compound & symmetry & system & method & remark & result \\
\hline
amorphous SiO$_{2}$ with 4.1 OH/nm² & - & reaction O-[C5H15N2Si]* + Ru(EtCp)2 → O-Ru(EtCp)* + [C5H15N2Si]EtCp (Ru(EtCp)2 = bis(ethylcyclopentadienyl)ruthenium) at a full inhibitor layer of tris(dimethylamino)(methyl)silane (bound by SiMe(NMe2)3 + H* → SiC5H15N2* + C2H7N; 1.4 per nm²), supercell area 1.45 nm², p$_{gas}$ = 10 Pa & transition-state theory on rev-vdW-DF2//r²SCAN+rVV10 & not checked against measurements; from a constrained structure, not a true saddle; one patch of a glass that a learned potential made; the final products' energy is unknown; the slab has a lower form; with estimated vibrations & lg(r$_{net}$ / s⁻¹) per site, competing pathways excluded, T = 150 °C -52.2; lg(r$_{net}$ / s⁻¹) per site, competing pathways excluded, T = 250 °C -42.9; lg(r$_{net}$ / s⁻¹) per site, competing pathways excluded, T = 350 °C -36.5 \\
polar o-phase HfO$_{2}$ with Zr on 75% of cation sites, the dopants occupying neighbouring cation planes one after another, perpendicular to the Pca2_1 c axis & - & stress: 0, cell: Zr$_{24}$Hf$_{8}$O$_{64}$, polarization reversal path: lowest found without constraints, formula units switched: 32 & GGA-PBEsol & not checked against measurements; its saddle is one of uniform reversal & polarization reversal barrier 49.4 meV per formula unit \\
gaseous FeCpCl(CO)⁻ & - & quartet, anion of: carbonylchloro(cyclopentadienyl)iron & ωB97X-D3(BJ) & a ground state's spin is unsure & spin population (Hirshfeld) of the chlorine atom 0.08; Hirshfeld spin density on the CO ligand -0.22 \\
Si3Ge (P-4m2) with Al on 2.08% of the Ge sites (2.5×10²⁰ cm⁻³) & - & ordered alloy, periodic array of neutral dopants, at the undoped r2SCAN lattice, no spin-orbit coupling & LAK on r²SCAN geometries & not checked against measurements & E$_{VBM}$ − E$_{F}$ (pristine host, rigid bands, equal hole concentration) 0.143 eV; DOS at the Fermi level in the rigid-band approximation (undoped host, same hole density) 2.9e+21 per eV per cm³ \\
4H-SiC(000$\bar{1}$) with single-bilayer steps and hydrogen passivation everywhere but the reaction site & - & reaction SiH3* + H* → SiH2* + H2(g) (elimination from an adsorbed fragment; the group's H leaves with the other site's H) at an atom of a step's edge and the lower terrace's nearest (Si-SiH3 and C-H), surface supercell of 2.62 nm² & ωB97M-V//r²SCAN+rVV10 & not checked against measurements & reaction energy with products at infinite separation 0.88 eV; reaction energy ΔE before by-product desorption, products adsorbed 0.82 eV; energy cost of desorbing the gaseous product from the surface 0.06 eV \\
organosilica glass (SiCOH) with Si:CH3 = 3:1 (model composition Si$_{30}$C$_{10}$O$_{55}$H$_{30}$) & - & one CO molecule, at the bottleneck of one simulation cell, centered 1.69 Å from the nearest atom of the unperturbed glass, shortest guest–host contact O···H 2.41 Å & r²SCAN+rVV10 & the glass is a bond-switching model & diffusion jump length λ 7.2 angstrom; largest net atomic displacement in the glass network on barrier crossing 1.9 angstrom; E$_{TS}$ − E(shallower site) for that single hop at coarser settings 0.55 eV; saddle-point energy of that single hop relative to its lower-energy endpoint (lower-precision settings) 0.64 eV \\
single W adatom on W(110) with 3% in-plane biaxial compression & - & - & GGA-PBEsol & the same calculation in r2SCAN+rVV10 missed its lab check on metal adatoms & adatom binding energy relative to the free atom (negative = bound) -7.467 eV \\
β-Si$_{3}$N$_{4}$(0001) covered with NH$_{2}$ (6.0 nm⁻²) and NH (6.0 nm⁻²) & - & band of the symmetric N-H stretch of NH2 bonded to Si (one mode per cell) at the reacting site after the step N-H* + MoF6 → N-MoF5* + HF, simulation cell of 1.5 nm² & r²SCAN+rVV10 & not checked against measurements; the product may have lower forms & infrared intensity I$_{⊥}$ (per cell, field perpendicular to the surface plane) 5.7 km/mol \\
silicon replacing hafnium paired with a vacancy of oxygen at the 180-degree domain wall on (010) in polar orthorhombic (Pca21) Hf$_{0.5}$Zr$_{0.5}$O$_{2}$ & - & with the tetragonal pattern reversed and the polar layers in register, which is locally Pbca, cations ordered in planes that alternate along c, charge 0, defect at (0, 0, 0) and (0.25, -0.25, 0.25) of the non-polar parent's cell, 3-fold O site, one defect per 53 Å² of wall & r²SCAN+rVV10 & - & shortest bond distance around Si at the energetically preferred domain-wall site 1.67 angstrom; QTAIM (Bader) net charge of Si at its lowest-energy position at the domain wall 3.30 e; shortest Si bond length in the preferred domain 1.67 angstrom; net Bader charge of Si in the lower-energy domain 3.30 e \\
aluminum & Fm$\bar{3}$m, No. 225 & suspended 0.66 nm diameter [110]-oriented nanowire, 6 atoms per unit cell & r²SCAN & - & average bond length change upon relaxation from the ideal cut -1.0 %; maximum transverse internuclear separation d$_{max}$ in the wire 6.0 angstrom \\
second transition state in the aqueous cleavage of the Si-O bond of Si(CH3)-O at a corner of the cage Si4O6, whose other corners bear H (a cluster model of a low-k organosilicate) by HF2⁻ & - & 3 further explicit waters, etchant at 1 mol/L, associative path; at this point: Si-O breaks and 2 H transfers & B3LYP-D4/C-PCM & - & internuclear distance of the scissile Si–O bond to the leaving group 2.146 angstrom; magnitude of the imaginary vibrational frequency 140 cm⁻¹ \\
surface reaction CHCHCCH(a) → CHCHC(a) + CH(a) on NiSi(010) terminated by both Ni and Si atoms (cell with b < a < c) & - & - & harmonic transition-state theory on rev-vdW-DF2 & this method missed its lab check on barriers; a much lower path may exist & log10 of the forward rate coefficient in s⁻¹ at 200 °C -5.6; log10 of the forward rate coefficient in s⁻¹ at 300 °C -2.4; log10 of the forward rate coefficient in s⁻¹ at 400 °C -0.1; log10 of the reverse rate constant in s⁻¹ at 300 °C, per site at unit coverages -3.4 \\
clean α-Al$_{2}$O$_{3}$(0001) slab & - & C atom (bonded to 3 F and C; one of 2 alike) of intact adsorbed hexafluoroacetylacetone (enol), adsorbed at an areal density of 0.73/nm² & HSE06 ΔSCF on r²SCAN+rVV10 geometries & its lab check passed, but had no case like this; at best metastable, as a reacted form is lower; a bond of the surface opens; less sure, as electrons probably drifted into a level that the hole pulls down & C 1s binding energy (referenced to the vacuum level of the adsorbate-free surface, calibrated to one measured line) 298.31 eV \\
diffusion of the Si self-interstitial along the Σ5 (310)[001] symmetric tilt grain boundary in fluorite NiSi2 & - & - & RPBE & not checked against measurements; the defect's lowest form includes an antisite, and might come apart & [001] migration barrier 1.00 eV \\
tetragonal (P42/nmc) phase of ZrO$_{2}$ with cation-site Sc on 12.5% of cation sites and anion-site F on 6.25% of anion sites & - & zero external stress, random alloy modelled by one Zr$_{28}$Sc$_{4}$O$_{60}$F$_{4}$ SQS & HSE06 on r²SCAN+rVV10 geometries & not checked against measurements & offset of the highest occupied level from that of the polar Pca2_1 phase, aligned at the anions -0.15 eV; conduction band minimum relative to that of the polar Pca21 phase (aligned at the anions) 0.08 eV \\
dissociative ionization of gaseous GeHF$_{2}$Cl into GeF$_{2}$Cl + H⁺ + 2 e⁻ by electron impact & - & - & ωB97M-V//ωB97X-D3(BJ) & not checked against measurements & thermodynamic threshold (T = 0 K) 16.91 eV \\